bare NiAl(110), surface Ni atom (bonded to 6 Al and 4 Ni, and to Ti of the adsorbate; 0.1 Å below the adsorbate-free surface's top heavy atom; one of 2 alike) beside intact adsorbed Ti(NMe2)4, coverage 1.08 per nm² by r²SCAN ΔSCF on r²SCAN+rVV10 geometries (remark: its lab check passed, but had no case like this) => Ni 2p3/2 binding energy (referenced to the Fermi level, calibrated to one measured line) 852.68 eV, Ni 2p3/2 relative binding energy (substrate line set to zero) -0.19 eV, Ni 2p3/2 initial-state shift vs. the substrate line -0.18 eV, final-state contribution to the Ni 2p3/2 core-level shift relative to the substrate peak -0.01 eV
bare NiSi(010), in the setting Pnma, whose b is the shortest axis, surface Ni atom (bonded to 4 Si, and to N of the adsorbate; level with the adsorbate-free surface's top heavy atom) beside reacted NF3 (split into N (on Ni and Si) and 3 × F (on Si)), coverage 0.89 per nm² by PBEsol ΔSCF on r²SCAN+rVV10 geometries (remark: its lab check passed, but had no case like this; the thin slab distorts; the surface is metastable, as it has a lower form; its calibration, in a metal, may not carry over; other products may be lower) => Ni 2p3/2 binding energy (referenced to the Fermi level, calibrated to one measured line) 852.70 eV